We ran rev-vdW-DF2 on Li2In in I4/mmm (on the lattice of Mg2In) (remark: doubtful) and found that its mean Fermi velocity is 8.959 10⁵ m/s.